Calculated properties

LaAuBi in R-3m by r²SCAN+rVV10 -> shear modulus 22.0 GPa, Young's modulus 59.5 GPa, Poisson ratio 0.35, density 10.4 g/cm³, hydrostatic bulk modulus 66.7 GPa, universal anisotropy index 0.68